Compound & Space group & Functional & Elastic constant C$_{46}$ [GPa] \\
\hline
SrCa$_5$P$_4$ & C2/m & r2SCAN+rVV10 & -2.9 \\